DFT results

When Ti$_3$HfO$_8$ [P2, No. 3] (biaxially strained by +1% in the (001) plane) is calculated with PET-OMAD-S+D3(BJ) (machine-learned potential), the atomic volume is 10.5 Å³ per atom.
When NbTa$_4$N$_5$ [P-6m2, No. 187] is calculated with PBEsol, the atomic volume is 10.6 Å³ per atom.
When GaCuOTe [P3m1, No. 156] (at 4.5 GPa) is calculated with PBE+U, the atomic volume is 18.0 Å³ per atom.
We ran r2SCAN on Cu$_2$Ag [P-3m1, No. 164] and found that its atomic volume is 13.6 Å³ per atom.